Crystal  Symmetry  Case  Method  Remark  ΔEf [eV per atom]
PdPtTe2Se2  P2  SL with (m, n) = (2, 2)  PBE+D3(BJ)  -  -0.34
Cd4S2TeSe  P-4m2  1 + 1 superlattice  PBEsol  -  -0.52
ScLaMgO4  P4/nmm  SL with (m, n) = (2, 2)  r²SCAN  -  -3.34
WNbHf2O8  P1  SL with (m, n) = (2, 2)  PBE  -  -2.76
GaAlIn2AsSb3  Pm  SL with (m, n) = (2, 2)  PBEsol  doubtful: it includes the strain energy of another functional's geometry  -0.12
Al2B2N2AsP  P3m1  SL with (m, n) = (2, 2)  MACE-MPA-0 (machine-learned potential)  -  -0.64
Hg2MgSe3  C2  -  PBEsol  -  -0.49
BiSn2Ni3Sb  Cm  SL with (m, n) = (1, 1)  LDA  doubtful: it includes the strain energy of another functional's geometry  -0.19
B2 AuMg  Pm-3m  -  PBEsol  -  -0.61
ZrCl  -  sheet  LDA  -  -1.51
SnZrSrBaO6  Pmmm  SL with (m, n) = (1, 1)  LDA  doubtful: it includes the strain energy of another functional's geometry  -3.11
SnTaC2  P63mc  -  PBEsol  -  0.53
Zn2NiGaSb2  P-4m2  SL with (m, n) = (2, 2)  MACE-MPA-0 (machine-learned potential)  -  -0.04
Co4Ru  C2/m  -  optB86b-vdW  doubtful: it includes the strain energy of another functional's geometry  0.12
W2ZrHfC2  P3m1  SL with (m, n) = (1, 1)  PET-MAD-S 1.6 (machine-learned potential)  -  -0.45
AlB2P2As  I-4m2  -  PBEsol  -  -0.17